r2SCAN with independent particles and HSE06's gap, at 355 nm run on Li2O in Fm-3m, gap: HSE06, wavelength: 355, thickness: 500 finished: refractive index at 355 nm, if that lies below the direct gap = 1.66, birefringence at 355 nm, if that lies below the direct gap = 0.000